{"compound": "VFeP2S6", "space_group": "C2, monoclinic", "system": "at 2 GPa", "method": "rVV10", "longest center-to-vertex distance in the Fe coordination polyhedron [Å]": 2.662, "volumetric strain [%]": -4.862}
{"compound": "MgZn2Se3", "space_group": "Immm, orthorhombic", "method": "GGA-PBEsol", "V/N [Å^3/atom]": 19.0}
{"compound": "B2 CoAl", "space_group": "Pm-3m", "method": "GGA-PBE", "V/N [Å^3/atom]": 11.6}
{"compound": "Ta2TiCo9", "space_group": "P-3m1", "system": "+2.4% uniaxial strain along [0001]", "method": "GGA-PBE", "electronic density of states near the Fermi level (within about 0.4 eV) [states/eV per atom]": 1.231, "strain energy per atom [meV atom⁻¹]": 8.227, "uniaxial normal stress (compression negative) [GPa]": 9.265}
{"compound": "Ta5As6", "space_group": "P63/mcm, hexagonal", "method": "SevenNet-0 (machine-learned potential)", "minimum optical phonon frequency ω_min at the Γ point (imaginary modes negative) [cm-1]": -65.08}
{"compound": "RuFeCS", "space_group": "Pmn21, orthorhombic", "method": "GGA-PBEsol", "calculated bandgap [eV]": 0.00}
{"compound": "Mg2CdSnO4", "space_group": "Pm", "method": "SevenNet-0+D3(BJ) (machine-learned potential)", "minimum optical phonon frequency ω_min at the Γ point (imaginary modes negative) [cm-1]": 80.97}
{"compound": "tungstia (WO3)", "space_group": "Pm-3m, cubic", "system": "+1% biaxial strain in the (001) plane, other dimensions held", "method": "GGA-PBEsol", "strain energy per atom [meV atom⁻¹]": 5.562, "average in-plane stress (tensile positive) [GPa]": 6.503}